Task: estimate the r2SCAN meta-GGA result for Ge-doped InAlP₂ (P4̅m2), 6.25% Ge_P, 1.4×10²¹ cm⁻³ (ordered alloy, periodic array of neutral dopants, at the undoped r2SCAN lattice, no spin-orbit coupling) (remark: the same calculation in HSE06 missed its lab check).
Answer: optical effective mass along c of the undoped host in the rigid-band approximation at the same hole concentration 0.723 m_0 and optical mass m*_opt normal to c (undoped host, rigid bands, same hole concentration) 0.680 m_0